r2SCAN run on La₂ZrO₅ (lanthanum zirconium oxide) (C2/c), non-spin-polarized finished: calculated least direct gap = 3.78 eV